{"compound": "tetragonal AgRuTi4", "space_group": "P4/mmm", "method": "r²SCAN+SOC", "formation enthalpy [eV/atom]": -0.31}
{"compound": "tetragonal SnCaTe2", "space_group": "P4/mmm", "method": "PET-MAD-S 1.6 (machine-learned potential)", "cell volume per atom [Å³ per atom]": 32.4}
{"compound": "cubic Fe4ZrMg", "space_group": "F-43m", "method": "HSE06", "calculated band-gap energy [eV]": 0.00}
{"compound": "orthorhombic RuMo3", "space_group": "Immm", "system": "fixed Nb3Ru cell", "method": "HSEsol+SOC", "calculated band-gap energy [eV]": 0.00, "expt.": "unstrained RuMo3 (A15, Pm-3n): band gap = 0 eV (a metal, no gap)"}
{"compound": "delafossite AgAlO2", "space_group": "R-3m", "system": "+1.6% biaxial strain in the (0001) plane, other dimensions held", "method": "r2SCAN", "E(ε) − E(0) [meV per atom]": 6.531, "mean in-plane stress σ∥ (positive = tensile) [GPa]": 6.076}
{"compound": "rhombohedral LaFClI", "space_group": "R3m", "method": "SG4", "remark": "doubtful: it includes the strain energy of another functional's geometry", "formation enthalpy [eV/atom]": -2.71}
{"compound": "monoclinic Ca4H6BrCl", "space_group": "C2/m", "system": "+1.5% biaxial strain parallel to (010)", "method": "PBEsol", "lowest optical phonon frequency at Γ (imaginary shown as negative) [1/cm]": 93.08, "direction-averaged optical dielectric constant": 4.990, "direction-averaged n(0)": 2.234}
{"compound": "monoclinic HfLaSr2O6", "space_group": "C2/m", "method": "r2SCAN", "mean nearest-neighbour (NN) distance of strontium for a coordination number of 5 [angstrom]": 2.556}
{"compound": "VNi2Ag", "space_group": "P4/mmm", "method": "r2SCAN", "lowest optical phonon frequency at Γ (imaginary shown as negative) [1/cm]": 105.8}
{"compound": "CaZnAgIn", "space_group": "F-43m", "system": "on the lattice of CaAuAgIn", "method": "PBEsol", "N(E) within ~0.2 eV of EF [states/eV per atom]": 0.337, "average Fermi velocity [10⁵ m/s]": 8.840}
{"compound": "Hf2SnC", "space_group": "R3m", "method": "r2SCAN", "formation enthalpy [eV/atom]": -0.84}
{"compound": "monoclinic Pd2Mn", "space_group": "C2/m", "method": "WC", "remark": "not the ground state", "formation enthalpy [eV/atom]": -0.22}
{"compound": "orthorhombic NbHf3C4", "space_group": "Pmmm", "method": "HSE06", "remark": "doubtful: it includes the strain energy of another functional's geometry", "formation enthalpy [eV/atom]": -1.02}
{"compound": "orthorhombic AlZn2AgLa", "space_group": "Imm2", "method": "HSE06", "calculated band-gap energy [eV]": 0.00}
{"compound": "hexagonal Cu2CaSi", "space_group": "P63/mmc", "method": "r²SCAN+SOC", "N(E) within ~0.2 eV of EF [states/eV per atom]": 0.327}
{"compound": "BeAg2SiTe4", "space_group": "I-42m", "method": "HSE06", "cell volume per atom [Å³ per atom]": 28.2}